1. LiAg2Ge (Fm-3m): DFT (r2SCAN) average imaginary part of the interband relative permittivity (800–2500 nm) 20
2. FrIn3Br8 (P-3m1): hybrid DFT (HSE06) calculated bandgap 2.69 eV
3. SrLu2O4 (Cmcm): DFT (r2SCAN) hydrostatic pressure coefficient of the energy gap -21.7 meV/GPa, calculated derivative of the band gap with respect to ln V 3.02 eV, calculated V(∂E_g^dir/∂V) 2.88 eV, bulk modulus of elasticity 139 GPa
4. Ti2VSb (P42/mmc): DFT (r2SCAN) magnetic moment per atom 0.00 μB/atom
5. FeCu2 (I4/mmm): DFT (r2SCAN) color coordinate L* 77, CIE 1976 a* coordinate 0.00, CIE 1976 b* coordinate 5, chroma in the CIE L*a*b* colour space 5
6. YCu2AlSi (I4mm): DFT (r2SCAN) spectral reflectance R(λ) at 450 nm 43 %, spectral reflectance R(λ) at 550 nm 45 %, spectral reflectance R(λ) at 633 nm 47 %, spectral reflectance R(λ) at 650 nm 48 %
7. K2OsCl4F2 (I4/mmm): r²SCAN+rVV10 calculated bandgap 0.96 eV
8. Ba4InNbO8 (Cmmm): hybrid DFT (HSE06) calculated smallest valence-to-conduction band separation at the same k-point 4.74 eV, calculated band gap including spin-orbit coupling 4.60 eV
9. SrCa7Mn7TiO22 (Cm): r²SCAN+U bulk resistivity times mean free path along the axis where the product is largest 267 ×10⁻¹⁶ Ω m², charge-current spin polarization P_j 100 %
10. Mn2CoPd (P4/mmm): DFT (r2SCAN) cell volume per atom 13.4 A^3/atom
11. MnGeSe3 (P21/m): r²SCAN+rVV10 relative change in magnetic moment per unit volumetric strain, (dM/M)/(dV/V) 0.36, bulk modulus of elasticity 34.0 GPa
12. DyCo2Si2 (I4/mmm): DFT (r2SCAN) elastic shear modulus 110 GPa, modulus of elasticity 268 GPa, Poisson ratio (ν) 0.22, volumetric mass density 7.78 g/cc, bulk modulus of elasticity 160 GPa, A^U 0.20